{"formula": "Y8As4PSe3", "sg": "R-3m", "xc": "HSE12s", "density of states within about 0.4 eV of the Fermi level [states/eV per atom]": 0.258}
{"formula": "ScMnRuSi2", "sg": "I-4m2", "case": "neutral Si antisite on the Sc site, 25-atom cell, chemical potentials of the pure elements", "xc": "GGA-PBEsol", "formation energy [eV]": 3.96}
{"formula": "Na2LaSbTe3S", "sg": "Pm", "xc": "r2SCAN meta-GGA", "bulk modulus [GPa]": 28}
{"formula": "(100)-oriented SrVCoP2 surface", "sg": "I-4m2", "case": "5.7 Å thick film", "xc": "WC", "density of states within about 0.2 eV of the Fermi level [states/eV per atom]": 0.624, "spin polarisation near the Fermi level [%]": 36.25, "largest spin moment on one atom [μB]": 2.063}
{"formula": "LaLuCr2CSi2", "sg": "Cmcm", "xc": "GGA-PBEsol", "formation energy [eV per atom]": -0.50}
{"formula": "Zn6S3Se2Te", "sg": "Cm", "xc": "HSE06 hybrid DFT", "lattice constant a [Å]": 14.76, "lattice constant b [Å]": 3.988, "lattice constant c [Å]": 9.499}
{"formula": "Ta4Ru5Zn", "sg": "P4/mmm", "xc": "GGA-PBEsol", "remark": "without LO-TO splitting", "highest zone-center phonon frequency [cm⁻¹]": 222}
{"formula": "ordered Ta0.5Nb2.5Co2Cu", "sg": "I4/mmm", "xc": "BEEF-vdW", "remark": "doubtful: it includes the strain energy of another functional's geometry", "energy of mixing from Ta3Co2Cu and Nb3Co2Cu in the P4/mmm structure [meV/atom]": -4.392}
{"formula": "ordered Ge0.625Si0.375", "sg": "Pm", "case": "neutral Si antisite on the Ge site (site 5 of 5), Ge-rich environment, 32 atoms per supercell", "xc": "r2SCAN meta-GGA", "formation energy [eV]": -0.08}
{"formula": "Ga2PSb", "sg": "C2/m", "xc": "HSE06 hybrid DFT", "density of states within about 0.2 eV of the Fermi level [states/eV per atom]": 0.366, "mean Fermi velocity [10⁵ m/s]": 9.984}
{"formula": "Hf3Zr2Ti2N7", "sg": "C2/m", "xc": "r2SCAN meta-GGA", "formation energy [eV per atom]": -1.89}
{"formula": "(100)-oriented MgZn2Te3 surface", "sg": "I-4m2", "case": "10.9 Å thick film", "xc": "r2SCAN meta-GGA", "electron affinity [eV]": 3.26}
{"formula": "Sb2TaVO8", "sg": "Cm", "xc": "r2SCAN meta-GGA", "remark": "doubtful", "mean electron effective mass [electron masses]": 2.61}
{"formula": "Sr2ZnIn2", "sg": "C2/m", "xc": "BEEF-vdW", "density of states within about 0.4 eV of the Fermi level [states/eV per atom]": 0.677}
{"formula": "CrHfCN", "sg": "P4/mmm", "case": "Pb substituting for Hf, sublattice concentration 1/8", "xc": "r2SCAN meta-GGA", "substitution energy [eV]": 8.32}
{"formula": "V2Se", "sg": "P4/nmm", "case": "two-dimensional crystal, 1L", "xc": "rVV10", "density of states within about 0.2 eV of the Fermi level [states/eV per atom]": 0.891}
{"formula": "Pd3Te8", "sg": "R-3", "case": "Sn substituting for Pd, sublattice concentration 1/9", "xc": "HSE06 hybrid DFT", "density of states within about 0.4 eV of the Fermi level [states/eV per atom]": 0.439}
{"formula": "La3AlO6", "sg": "Cmc21", "case": "Br substituting for O (site 3 of 4), 1 in 24", "xc": "r2SCAN meta-GGA", "net spin moment of the cell [μB]": 1, "largest spin moment on one atom [μB]": 0.069}
{"formula": "ferrous dititanate", "sg": "P-1", "case": "F substituting for O (next to 2 Fe and 2 Ti), sublattice concentration 1/20", "xc": "HSE06 hybrid DFT", "calculated widest gap near the Fermi level [eV]": 1.159, "calculated gap between filled and empty levels [eV]": 0.725, "net spin moment of the cell [μB]": 1, "largest spin moment on one atom [μB]": 3.566}
{"formula": "(100)-oriented YCu2Zn surface", "sg": "Pnma", "case": "6.8 Å thick film", "xc": "HSE06 hybrid DFT", "calculated band gap [eV]": 0.00}
{"formula": "MnPd9Au2", "sg": "P4/mmm", "case": "Pt substituting for Au, 1 in 8", "xc": "r²SCAN+rVV10", "remark": "doubtful: it includes the strain energy of another functional's geometry", "substitution energy [eV]": 0.25}
{"formula": "SnSSe", "sg": "P2/m", "case": "two-dimensional crystal, 1L", "xc": "r2SCAN meta-GGA", "ionization potential [eV]": 6.49}
{"formula": "TiAu3Zn2", "sg": "P4/mmm", "case": "Cu substituting for Zn, sublattice concentration 1/8", "xc": "DFT-LDA", "density of states within about 0.4 eV of the Fermi level [states/eV per atom]": 0.614, "spin polarisation near the Fermi level [%]": 1.74, "net spin moment of the cell [μB]": 2.291, "largest spin moment on one atom [μB]": 0.425}
{"formula": "(11-20)-oriented LaAuO surface", "sg": "R-3m", "case": "10.1 Å thick film", "xc": "DFT-LDA", "calculated smallest direct gap [eV]": 1.142}